Computed values

At the r²SCAN+D3(BJ) level, Sc₂OIBr (C2/m, No. 12) (remark: doubtful: the gap is so narrow that the bands may be inverted) shows an average electron effective mass of 1.42 m₀.
At the PBEsol+SOC level, plutonium oxyfluoride (P4/nmm, No. 129) shows a maximum atom-resolved spin moment of 4.639 μ_B and a largest orbital moment magnitude on any atom of 2.767 μ_B.
At the M06-HF level, KAg2AsCl6 (R3) (on the lattice of KAg2SbCl6) shows a calculated direct band gap of 9.175 eV.
According to HSE06+D3, SiBiSe3 (R-3) has an a-axis length of 6.789 Å, a ρ of 5.636 g/cm3 and a mean nearest-neighbour distance of 2.418 Å.
At the MGGAC level, TeAsBr (C2/m, No. 12) shows an average electron effective mass of 0.32 m₀.
At the DFT-r2SCAN level, BaSrPb₂Se₄ (P2/m, No. 10) shows a formation enthalpy of -1.51 eV atom⁻¹.
According to DFT-PBEsol, Pb2HgSe2Cl2 (C2/m) has a formation enthalpy of -0.61 eV atom⁻¹.
According to DFT-HSE06, MgCdHg₂S₄ (R3m, No. 160) has a formation enthalpy of -0.67 eV atom⁻¹.